{"compound": "Sc4Hf3TaN8", "space_group": "R-3m", "system": "Mo substituting for Hf, 1 in 6", "method": "GGA-PBEsol", "ΔE_sub [eV]": 2.84}
{"compound": "delta-lithium aluminate", "system": "(1 1 0) facet, 6.9 Å thick layer", "method": "r²SCAN", "surface energy σ [J/m^2]": 2.27}
{"compound": "PuB2C", "space_group": "R-3m", "method": "SOGGA", "mean density of states in a window of roughly ±0.4 eV centred on E_F [states/eV per atom]": 1.253, "DOS spin polarization near E_F [%]": 80.26, "maximum site-projected spin moment [μB]": 4.595}
{"compound": "Cu2ZnGeTe4", "space_group": "#121", "system": "point defect Pt_Ge, on 1 of 4 sublattice sites", "method": "r²SCAN", "lattice parameter a [Å]": 6.047, "c lattice constant [Å]": 11.80, "average distance from the impurity site to the 4 nearest atoms [Å]": 2.585, "per-atom volume change ΔV/V_0 [%]": -0.905}
{"compound": "Pb2Sn2SeTe3", "space_group": "C2/m", "method": "HSE", "remark": "doubtful", "effective mass of electrons [m₀]": 0.13}
{"compound": "ordered Cd3SnS2Te1.5Se0.5", "space_group": "#42", "method": "PET-OMat-S (machine-learned potential)", "ΔH_f [eV/atom]": -0.38}
{"compound": "CoCrP2", "space_group": "#11", "system": "(0 1 0) facet, 10.7 Å thick layer", "method": "LDA", "net spin moment [μB/atom]": 0.10}
{"compound": "Zr6PtPd", "space_group": "#139", "system": "(1 0 0) facet, 9.3 Å thick layer", "method": "HSE", "calculated bandgap energy [eV]": 0.00}